Simulation summary

r²SCAN+rVV10 predicts that KTl2VO4 in P-1 has a ΔH$_f$ of -1.92 eV/atom. r2SCAN gives K2Cr5O12 in F-43m a ΔH$_f$ of -2.12 eV/atom. r2SCAN predicts that CsAlF3 in I4mm has a ΔH$_f$ of -3.05 eV/atom. r2SCAN predicts that Tb2Rh3Si in R-3m has a ΔH$_f$ of -1.03 eV/atom. r2SCAN predicts that Li$_2$O$_9$V$_7$ in P-1, #2 has a ΔH$_f$ of -2.39 eV/atom. r2SCAN predicts that IrLi$_2$O$_4$ in P2/c, #13 has a ΔH$_f$ of -1.38 eV/atom. r2SCAN gives Mn2Co3Ni9P7 in P-6 a ΔH$_f$ of -0.53 eV/atom. r2SCAN predicts that KLi$_2$O$_4$V in I-42m, #121 has a ΔH$_f$ of -2.45 eV/atom. r2SCAN gives GeO$_5$PbTi in Fmmm, #69 a ΔH$_f$ of -2.21 eV/atom. PBE gives CuF$_6$FeNa in C2/c, #15 a ΔH$_f$ of -2.06 eV/atom. r²SCAN+rVV10 gives AsCsO$_3$ in Pbcm, #57 a ΔH$_f$ of -1.70 eV/atom. r2SCAN predicts that HfN$_5$U$_4$ in I4/mmm, #139 has a ΔH$_f$ of -1.56 eV/atom. r2SCAN gives CsKPRb in P6$_3$mc, #186 a ΔH$_f$ of -0.32 eV/atom. r2SCAN gives CeNi2Cu2Al in Cmmm a ΔH$_f$ of -0.35 eV/atom. r²SCAN+U gives CoO$_7$Sr$_2$Zr$_2$ in Cmcm, #63 a ΔH$_f$ of -3.15 eV/atom. r²SCAN+rVV10 gives NbO$_4$Tl in C2/c, #15 a ΔH$_f$ of -2.05 eV/atom.